According to r2SCAN+rVV10 with HSE06 band edges, a Sb monovacancy in Na$_2$AuSb in Cmcm, no. 63 (in the growth limit that most favours this defect) has an energy of formation for net charge +2 with the electron chemical potential at the VBM of 1.13 eV, an energy of formation for net charge +1 with the electron chemical potential at the VBM of 0.61 eV and an energy of formation for net charge 0 with the electron chemical potential at the VBM of 1.26 eV.
At the r2SCAN+rVV10 with HSE06 band edges level, a Pm atom occupying a Bi lattice site in smirnite (Bi$_2$O$_2$(TeO$_3$)) (position 8d, fractional coordinates 0.11, 0.09, 0.47, growth limit with the lowest E$_{form}$ for this defect) shows an energy of formation for net charge +3 with the electron chemical potential at the VBM of -1.34 eV and an energy of formation for net charge 0 with the electron chemical potential at the VBM of -0.04 eV.
At the r2SCAN with HSE06 band edges level, an In-on-Y antisite defect in YIn$_3$S$_6$ in P2$_1$/m, no. 11 (in the growth limit that most favours this defect) shows an energy of formation for net charge +2 with the electron chemical potential at the VBM of -0.35 eV, an energy of formation for net charge 0 with the electron chemical potential at the VBM of 1.08 eV, an energy of formation for net charge -1 with the electron chemical potential at the VBM of 2.55 eV and an energy of formation for net charge -2 with the electron chemical potential at the VBM of 4.20 eV.
According to r2SCAN with HSE06 band edges, a La atom occupying a Ca lattice site in Ca$_4$Ta$_2$O$_9$ in P2$_1$/c, no. 14 (4e site at (0.29, 0.5, 0.77), most favorable growth conditions for the defect) (remark: further charges may be stable) has an energy of formation for net charge +1 with the electron chemical potential at the VBM of -4.22 eV and an energy of formation for net charge 0 with the electron chemical potential at the VBM of 0.68 eV.